Computed values

amorphous InGaZnO4 quenched at 3 K/ps, Ga atom (bonded to 4 O; 3.43 Å from the defect) at an O vacancy holding one H (charge +1; as H on metal; the missing O was bonded to 1 In and 2 Ga; nearest metals Ga at 1.5 Å, Ga at 2.0 Å, In at 2.5 Å, In at 3.2 Å and Ga at 3.6 Å); LAK on r²SCAN geometries (remark: such values missed their lab check; a learned potential made the glass; includes a lasting rearrangement of the glass); ⁷¹Ga NMR quadrupolar coupling parameter C_Q 17.1 MHz